Compound, Space group, System, Functional, Remark, Result
monoclinic lanthanum zirconium oxide, C2/m, ε_biax = -3% in the (001) plane, DFT (PBEsol), doubtful, directionally averaged hole effective mass (harmonic mean) 1.575 m_0
trigonal CsAlSe2O8, P-3m1, P = 8 GPa, GLLB-SC, -, directionally averaged hole effective mass (harmonic mean) 2.647 m_0
Na2PtO3, C2/m, -, r2SCAN meta-GGA, doubtful, directionally averaged hole effective mass (harmonic mean) 1.754 m_0
KCdCrBr6, P312, -, DFT-LDA, doubtful, directionally averaged hole effective mass (harmonic mean) 3.541 m_0
rhombohedral SrAsH, R3m, ε_biax = -1.5% in the (0001) plane, PBEsol+D3, -, directionally averaged hole effective mass (harmonic mean) 0.232 m_0; strain energy 2.390 meV atom⁻¹; avg. in-plane stress (+ = tension) -1.150 GPa
trigonal NaLiZnTe2, P3m1, -, TASK, -, directionally averaged hole effective mass (harmonic mean) 0.582 m_0
cubic LiNbIrGa, F-43m, -, MVS, -, directionally averaged hole effective mass (harmonic mean) 0.251 m_0
monoclinic Hf2N2O, C2/m, ε_biax = +1% in the (001) plane, r2SCAN meta-GGA, -, directionally averaged hole effective mass (harmonic mean) 0.917 m_0; strain energy 2.873 meV atom⁻¹; avg. in-plane stress (+ = tension) 4.137 GPa
hexagonal TlLuTe2, P6_3/mmc, -, r2SCAN+SOC, -, directionally averaged hole effective mass (harmonic mean) 0.208 m_0
C2H8MgN2O4Te2, P21/c, at 8 GPa, rVV10, doubtful, directionally averaged hole effective mass (harmonic mean) 0.908 m_0
rhombohedral GaAl4PAs4, R3m, -, DFT (PBEsol), -, directionally averaged hole effective mass (harmonic mean) 0.219 m_0
SrSiF, R-3m, -, MS2, -, directionally averaged hole effective mass (harmonic mean) 1.182 m_0
monoclinic Be2Si2NAs3, C2, -, DFT (PBEsol), -, directionally averaged hole effective mass (harmonic mean) 0.448 m_0; median photon energy of the optical transitions 4.275 eV
orthorhombic Al5GaP5As, Pmm2, -, r2SCAN meta-GGA, -, directionally averaged hole effective mass (harmonic mean) 0.362 m_0
monoclinic arsenious sulfide, P2_1/m, using the Sb2S3 cell parameters, SOGGA11, -, directionally averaged hole effective mass (harmonic mean) 0.359 m_0; median photon energy of the optical transitions 1.800 eV
LiLa2AgO2Se2, P-4m2, -, DFT (PBEsol), -, directionally averaged hole effective mass (harmonic mean) 0.500 m_0